First-principles data

1. CdTe2 (Pa-3), temperature: 600, bands: hse06, doping: 19: r2SCAN's bands fitted to HSE06's (with spin-orbit coupling) band gap of the bands used, in HSE06 with spin-orbit coupling, negative for an overlap 0.98 eV